4H-SiC (P6<sub>3</sub>mc), complex formed by S at the C position and Ti at the Si position, 4H polytype, charge +1, spin 1/2, on the quasi-cubic site of C and the quasi-cubic site of Si, about Cs symmetry, nucleus: C with 4 Si at 1.87 to 1.89 Å, 4.05 Å from the atom with the most spin, mean of 2 alike / PBEsol on HSE06 geometries (remark: not fully relaxed) / isotropic ¹³C hyperfine coupling a: 21.3 MHz / axial ¹³C hyperfine coupling b (A∥ = a + 2b): 1.00 MHz / net spin on the atom (in its Voronoi cell): 0.012 electrons